Calculated properties

- Zr6Pd5Cu (space group P-1, #2): r2SCAN average Bader volume of Zr 15.1 Å³, average Bader volume of Pd 22.5 Å³, average Bader volume of Cu 18.6 Å³
- Ca2Pt2Ag (space group C2/c, #15): r2SCAN average Bader volume of Ca 13.7 Å³, average Bader volume of Pt 28.0 Å³, average Bader volume of Ag 23.9 Å³
- Ba2CoReO6 (space group Fm-3m, #225): r²SCAN+U average Bader volume of Ba 20.9 Å³, average Bader volume of Co 9.1 Å³, average Bader volume of Re 9.1 Å³, average Bader volume of O 12.1 Å³
- Y6Zn5In (space group Immm): r2SCAN average Bader volume of Y 17.7 Å³, average Bader volume of Zn 27.9 Å³, average Bader volume of In 34.4 Å³
- AcCH (space group C2/m, #12): r2SCAN average Bader volume of Ac 26.4 Å³, average Bader volume of C 16.3 Å³, average Bader volume of H 12.2 Å³
- Zn2Ga3Al7 (space group P2/m, #10): r2SCAN average Bader volume of Zn 17.1 Å³, average Bader volume of Ga 20.0 Å³, average Bader volume of Al 15.0 Å³
- HfSnGe2O7 (space group C2): r2SCAN average Bader volume of Hf 10.3 Å³, average Bader volume of Sn 19.5 Å³, average Bader volume of Ge 7.7 Å³, average Bader volume of O 14.8 Å³
- gruzdevite (Cu6Hg3Sb4S12): r2SCAN average Bader volume of Cu 13.9 Å³, average Bader volume of Hg 24.1 Å³, average Bader volume of Sb 24.7 Å³, average Bader volume of S 24.1 Å³
- CaRhIn (space group Pnma): r2SCAN average Bader volume of Ca 14.1 Å³, average Bader volume of Rh 28.0 Å³, average Bader volume of In 23.3 Å³
- LaPdPtSb2 (space group P4/nmm, #129): r2SCAN average Bader volume of La 23.3 Å³, average Bader volume of Pd 21.1 Å³, average Bader volume of Pt 24.9 Å³, average Bader volume of Sb 22.9 Å³
- RbCu2TaTe4 (space group Ama2, #40): r²SCAN+rVV10 average Bader volume of Rb 30.2 Å³, average Bader volume of Cu 15.9 Å³, average Bader volume of Ta 17.2 Å³, average Bader volume of Te 41.9 Å³
- Lu5Ga3 (space group P6_3/mcm, #193): r2SCAN average Bader volume of Lu 18.9 Å³, average Bader volume of Ga 31.9 Å³
- V2CP MAX phase: r2SCAN average Bader volume of V 8.2 Å³, average Bader volume of C 10.9 Å³, average Bader volume of P 16.6 Å³
- Y2Ni3Ge (space group R-3m, #166): r2SCAN average Bader volume of Y 14.7 Å³, average Bader volume of Ni 15.9 Å³, average Bader volume of Ge 18.5 Å³
- ReBrCl3 (space group C2/m, #12): r²SCAN+rVV10 average Bader volume of Re 13.2 Å³, average Bader volume of Br 28.2 Å³, average Bader volume of Cl 25.7 Å³
- Ca2AcSnN (space group P4/mmm, #123): r²SCAN+rVV10 average Bader volume of Ca 15.0 Å³, average Bader volume of Ac 26.8 Å³, average Bader volume of Sn 52.4 Å³, average Bader volume of N 19.1 Å³
- Mg2BiSe (space group R-3m, #166): r2SCAN average Bader volume of Mg 6.9 Å³, average Bader volume of Bi 44.9 Å³, average Bader volume of Se 36.7 Å³
- Ba2CaRe2N6 (space group C2/m): r2SCAN average Bader volume of Ba 25.6 Å³, average Bader volume of Ca 12.3 Å³, average Bader volume of Re 15.6 Å³, average Bader volume of N 18.2 Å³
- TiNbAuZn (space group Pmmm): r2SCAN average Bader volume of Ti 10.8 Å³, average Bader volume of Nb 16.5 Å³, average Bader volume of Au 22.9 Å³, average Bader volume of Zn 14.8 Å³
- SrPt2SnSi (space group P4/nmm, #129): r2SCAN average Bader volume of Sr 17.5 Å³, average Bader volume of Pt 25.6 Å³, average Bader volume of Sn 21.1 Å³, average Bader volume of Si 12.6 Å³
- Ti2RhAu (space group P4/mmm, #123): r2SCAN average Bader volume of Ti 10.4 Å³, average Bader volume of Rh 19.6 Å³, average Bader volume of Au 22.0 Å³
- Zr10CrSb5 (space group I422, #97): r2SCAN average Bader volume of Zr 18.0 Å³, average Bader volume of Cr 19.7 Å³, average Bader volume of Sb 30.2 Å³
- Mg2Ag3Sn (space group P2/m, #10): r2SCAN average Bader volume of Mg 6.4 Å³, average Bader volume of Ag 25.7 Å³, average Bader volume of Sn 24.6 Å³
- BaIn4Ga2 (space group Cmmm, #65): r2SCAN average Bader volume of Ba 29.2 Å³, average Bader volume of In 26.7 Å³, average Bader volume of Ga 24.8 Å³